At the LDA level, ZnGeSbAs (space group I212121) (remark: doubtful: it includes the strain energy of another functional's geometry) shows an energy of formation of -0.02 eV per atom.

According to PET-OMat-S (machine-learned potential), the point defect Ba<sub>Cu</sub><sup>0</sup> in Ba<sub>3</sub>Cu<sub>3</sub>Si<sub>2</sub> (space group R-3m, rhombohedral) (32-atom supercell, referenced to the pure elements) has a defect formation energy of 1.87 eV.

At the r²SCAN level, the (110) surface of TiSe (titanium monoselenide) (space group Pnma, orthorhombic) (film thickness 4.5 Å) shows a mean distance to the nearest neighbour of 2.493 Å, a distance between the film's outermost nuclei of 4.535 Å and a shortest distance between two atoms of 2.468 Å.

At the PBEsol level, BaRuPF (space group P4/nmm, tetragonal) shows a density of states within about 0.2 eV of the Fermi level of 0.295 states/eV per atom.

According to HSE06, the (001) surface of CsInBr<sub>2</sub> (space group C2/c, monoclinic) (film thickness 6.7 Å) has an electron affinity of 1.63 eV.

According to HSEsol, the (100) surface of LaSnO (space group P4/nmm, tetragonal) (film thickness 4.0 Å) (remark: doubtful) has a work function of 3.42 eV.

According to WC, the point defect Se<sub>O</sub> (2-fold site) in ZnWO<sub>4</sub> (zinc tungstate) (space group P2/c, monoclinic) (1 out of 16) (remark: doubtful: it includes the strain energy of another functional's geometry) has a substitution energy of 5.01 eV.

At the PBEsol level, the (110) surface of Cs<sub>5</sub>H<sub>4</sub>Br (space group C2/m, monoclinic) (film thickness 13.0 Å) shows a surface energy of 0.21 J/m².